Simulation summary

Crystal, Functional, Remark, Result
orthorhombic MoO3(100)/tetragonal CaGeN2(110), r2SCAN+rVV10, -, work of interfacial separation 0.669 J m⁻²; d_min (film–substrate) 2.35 Å; interfacial dipole energy 2.11 eV
"Pnma CaTiO3(100) on F-43m ScPdSb(110), fit 2", r2SCAN+rVV10, -, work of interfacial separation 1.51 J m⁻²; d_min (film–substrate) 1.93 Å; interfacial dipole energy -0.325 eV
orthorhombic CuSbS2(001)/cubic NaCl(100), r2SCAN+rVV10, -, work of interfacial separation 0.256 J m⁻²; d_min (film–substrate) 3.00 Å; interfacial dipole energy 0.0304 eV
ZrO2(100) (polar orthorhombic hafnia structure) covered by Mo(110), r2SCAN+rVV10, this method failed a lab check: a work of adhesion's change between two substrates, work of separation (WoS) 2.21 J m⁻²; metal–substrate work of adhesion Wa (not exceeding 2σ_metal) 2.21 J m⁻²; contact angle 110 deg
R3m NiS(10-11) on Cmc21 Si2N2O(010), r2SCAN+rVV10, this method failed a lab check: work of separation, work of interfacial separation 1.05 J m⁻²
monoclinic TaTe2(20-1)/hexagonal Hf(0001), r2SCAN+rVV10, -, work of interfacial separation 1.83 J m⁻²; d_min (film–substrate) 2.82 Å; work function difference (film minus the substrate) 0.342 eV
monoclinic YTaO4(001)/cubic GaAs(110), r2SCAN+rVV10, -, work of interfacial separation 0.808 J m⁻²; d_min (film–substrate) 1.94 Å; interfacial dipole energy -0.523 eV
P-3m1 HfSe2(0001) on P-1 Te3SeO8(001), r2SCAN+rVV10, -, work of interfacial separation 0.223 J m⁻²; d_min (film–substrate) 3.18 Å; interfacial dipole energy 0.0942 eV